Simulation summary

| Formula | Space group | System | Method | Tensile surface stress averaged over directions [N/m] |
|---|---|---|---|---|
| CaNi₂Al₈ | Pbam | (010) facet, outermost layer Al, subsurface CaAl | r2SCAN | 1.5 |